substitutional Ru on the Cu sublattice at the (211) twin boundary in θ-CuAl₂, solute on the Cu site 2.8 Å away from the interface plane, boundary area of 0.74 nm² per solute atom | DFT (r2SCAN) (remark: not checked against measurements) | E_seg vs. substitutional solute in bulk CuAl₂ (E_seg < 0: segregation favored) -0.32 eV